Calculations on a Sc_Hf center (site 2 of 3) in Hf5Zr (P-6m2) (on 1 of 20 sublattice sites) with DFT (PBE) yield a density of states within about 0.4 eV of the Fermi energy of 0.835 states/eV per atom. With DFT-LDA, we obtain for the (11-20) face of SnGe2SeTe2 (P3m1) (d_slab = 8.4 Å) an ionization energy of 4.82 eV. With PBE0@PBE, we obtain for a neutral V_O center (site 1 of 4) in Mg7ZnO8 (C2/m) (32-atom simulation cell) a calculated largest spacing between adjacent energy levels near the Fermi level of 2.953 eV and a calculated energy separation between the highest filled and lowest empty states of 2.953 eV. With DFT-LDA, we obtain for Heusler TiFe2Sn (Fm-3m) a density of states within about 0.2 eV of the Fermi energy of 0.274 states/eV per atom and a mean Fermi velocity ⟨vF⟩ of 1.631 10⁵ m/s. With SevenNet-0 (machine-learned potential), we obtain for SnGe (F-43m) a mean atomic volume of 30.0 Å³/atom. With MS2, we obtain for HfSnSi2O8 (I-4m2) a harmonic average of the effective mass of holes over crystal directions of 2.278 mₑ. With DFT (PBEsol), we obtain for a neutral V_Ge center in GeSi2O6 (C2) (36-atom simulation cell) a cell spin magnetic moment of 4 Bohr magnetons. With PET-OMat-S (machine-learned potential), we obtain for B4N3P (Cm) a lowest zone-center optical phonon frequency (negative if imaginary) of 289.7 1/cm. With DFT (PBEsol), we obtain for E-phase TiNiSi a density of states within about 0.4 eV of the Fermi energy of 0.556 states/eV per atom. Calculations on a neutral Ge interstitial in SnSiGe2 (R3m) (28-atom cell, from the pure elements) with MACE-MPA-0 (machine-learned potential) yield a defect formation energy of 2.15 eV. Calculations on a Mo_Ti center in ZrTi2N3 (P-3m1) (on 1 of 8 sublattice sites) with DFT (PBEsol) yield a density of states within about 0.4 eV of the Fermi energy of 0.391 states/eV per atom. Calculations on LuAlO3 (R3c) with MACE-MPA-0 (machine-learned potential) yield an E_f of -3.47 eV per atom. With DFT (PBE), we obtain for a neutral V_Te center in a sheet of TiSTe (36-atom simulation cell, biaxially strained in-plane by +3%) (remark: doubtful) an ionization energy of 5.02 eV. With HSE06@PBE, we obtain for the (11-20) face of Cd2SeTe (P3m1) (d_slab = 6.8 Å) an ionization energy of 6.10 eV. With MACE-MPA-0 (machine-learned potential), we obtain for the (10-10) face of LaPtIn (P-62m) (d_slab = 19.8 Å) a surface energy of 0.96 J/m2. Calculations on a neutral Ba_Hf center in BaHfSbBi (R3m) (28-atom simulation cell) with DFT (PBE) yield an average outward displacement of the defect's nearest neighbors of 0.343 Å and a maximum host-atom displacement Δr_max of 0.371 Å.